DFT results

formula	symmetry	case	method	strain-induced change in total energy [meV per atom]	⟨σ_∥⟩ (tension positive) [GPa]
SnSiO4	Cmmm	-1% biaxial strain in the (001) plane	PBE+D3(BJ)	2.537	-4.075